Simulation summary

| Compound | Symmetry | System | Theory | Remark | Result |
|---|---|---|---|---|---|
| gas-phase reaction Ru(dmbd)(CO)2 + SiH3NHSiH3 → RuH(N(SiH3)2)(dmbd)(CO)2 | - | second reactant: a molecular model of an imide bridge; surface modeled: silicon nitride; dmbd: 2,3-dimethylbutadiene | ωB97X-D3(BJ) | - | Δ‡S at 298 K and 1 bar (singlet PES, referenced to separated reactants) -214.3 J/(mol K); ΔZPE‡ (singlet, relative to separated reactants) -3.1 kJ mol⁻¹ |
| amorphous oxide with a metal composition of In:Ga:Zn = 2:1:1 | - | O atom (bonded to 2 In, 1 Ga and 1 Zn; 3.13 Å from the defect) at an O vacancy holding two H (charge 0; as two H on metals; the missing O was bonded to 1 In, 1 Ga and 1 Zn; nearest metals Zn at 1.5 Å, Ga at 2.0 Å, In at 2.2 Å, Ga at 2.8 Å and Zn at 3.7 Å) | HSE06 on r2SCAN geometries | such values missed their lab check; a learned potential made the glass | ¹⁷O NMR quadrupolar coupling parameter C_Q 2.55 MHz |
| amorphous SiO<sub>2</sub> bearing 4.1 OH groups per square nanometer | - | O atom (in a molecule with no bond to the surface; bonded to H and C; accepting an H bond from O, donating an H bond to O) of intact adsorbed EtOH, coverage = 0.69/nm2 | r2SCAN on r2SCAN+rVV10 geometries | one small patch, and a learned potential made the glass; the surface is metastable, as it has a lower form | ground-state Bader charge of O -1.23 e; net Bader charge of the core-ionized oxygen atom, core-hole charge included -0.91 e; Bader electron gain ΔN of the adsorbate in response to core ionization (overestimates the transferred charge) 0.12 |
| reactant complex of the gas-phase protolysis Ir(MeCp)(cod) + HI → Ir(cod)I + MeCpH | - | singlet; MeCpH: 1-methylcyclopentadiene, cod: 1,5-cyclooctadiene | ωB97M-V//ωB97X-D3(BJ) | not checked against measurements | H<sub>rel</sub> (298 K, separated reactants as zero) -27.0 kJ mol⁻¹ |
| amorphous oxide with a metal composition of In:Ga:Zn = 1:1:2 | - | O atom (neighbours Zn at 1.90 Å (which has 4 O), Zn at 1.94 Å (4 O), Zn at 2.06 Å (4 O), In at 2.28 Å (4 O); 3.19 Å from the defect) at an O vacancy holding one H (charge 0; as H on metal; the missing O was bonded to 1 In and 2 Zn; nearest metals In at 1.6 Å, Zn at 2.2 Å, Zn at 2.4 Å, Zn at 3.1 Å and Ga at 3.4 Å) | HSE06 on r2SCAN geometries | a learned potential made the glass; it may ionize in a larger cell; this form is never the stable one in HSE06 | s-orbital spin population in the atom's PAW sphere 0.008 electrons; p spin population ρ<sub>p</sub> inside the atom's PAW sphere 0.081 electrons |
| the reaction CH2OH* → CH2* + OH* on Co/Si-terminated CoSi(100) | - | - | RPBE//rev-vdW-DF2 | - | activation energy from the adsorbed reactant 0.18 eV |
| SiCH3* → CH3* + Si* on Ru(0001) | - | - | optB88-vdW//rev-vdW-DF2 | the same calculation in rev-vdW-DF2 missed its lab check | activation energy from the adsorbed reactant 1.15 eV |
| Rh(C<sub>2</sub>H<sub>4</sub>)(PF<sub>3</sub>)<sub>2</sub>* dissociation into Rh(PF<sub>3</sub>)<sub>2</sub>* and C<sub>2</sub>H<sub>4</sub>* on the Al/Rh-terminated RhAl(110) surface | - | - | r2SCAN+rVV10//rev-vdW-DF2 | the same calculation in rev-vdW-DF2 missed its lab check; no saddle was found on the path | energy barrier of the proposed pathway from the adsorbed reactant 0.32 eV |
| surface reaction MoO<sub>2</sub>Cl<sub>2</sub>(ads) + Si(ads) → MoO<sub>2</sub>Cl(ads) + SiCl(ads) on Mo(321) | - | - | r2SCAN+rVV10//rev-vdW-DF2 | the same calculation in rev-vdW-DF2 missed its lab check | activation barrier from reactants adsorbed at infinite separation 1.17 eV |
| an isolated pair of neutral He and Pt atoms | - | lowest electronic state found, spin-unrestricted | scalar-relativistic r2SCAN | - | 2M_S at R = 0.1 Å 0.00; 2M_S at R = 0.125 Å 0.00; 2M_S at R = 0.15 Å 0.00; 2M_S at R = 0.2 Å 0.00; 2M_S at R = 0.25 Å 0.00; 2M_S at R = 0.3 Å 0.00 |
| Hf(NH<sub>3</sub>)Cl<sub>4</sub> adsorbed on the Hf/N-terminated HfN(100) surface | - | - | RPBE//rev-vdW-DF2 | the same calculation in rev-vdW-DF2 missed its lab check; the program warned about an electronic state | formation energy relative to Hf(s), HCl(g), NH<sub>3</sub>(g) and H<sub>2</sub>(g) -8.90 eV |
| wurtzite gallium mononitride | P6<sub>3</sub>mc | N self-interstitial neighboring interstitial H (N<sub>i</sub>–H<sub>i</sub>), charge +1, spin 1/2, about C1 symmetry, nucleus: Ga with 4 N at 1.95 to 1.97 Å, 2.91 Å from the atom with the most spin | DD-PBE0 on HSE06 geometries | - | ⁶⁹Ga nuclear quadrupole coupling eQV_zz/h -3.99 MHz; spin-up minus spin-down electron count in the atom's Voronoi cell 0.002 electrons |